Task: estimate the r2SCAN + SOC result for ScCoIr (Imma).
Answer: orbital contribution to the Sc magnetic moment with spins oriented along the c axis -0.030 μ_B, orbital contribution to the Ir magnetic moment with spins oriented along the c axis 0.044 μ_B, mL(Sc) with spins along the a direction -0.014 μ_B, mL(Co) with spins along the a direction 0.113 μ_B and mL(Ir) with spins along the a direction 0.052 μ_B

Q: What does r2SCAN + SOC give for trigonal Eu2H3Br (P-3m1, No. 164)?
A: The orbital contribution to the Eu magnetic moment with spins oriented along the c axis is -0.037 μ_B.